non-crystalline InGaZnO4, O atom (bonded to 2 In and 2 Ga at 1.98 to 2.22 Å), no defects, quench #4
functional: DFT (r2SCAN)
remark: such values missed their lab check; a learned potential made the glass; the sign means little, as η is near 1
quadrupole coupling C_Q of ¹⁷O: -1.23 MHz
field-gradient asymmetry η: 0.99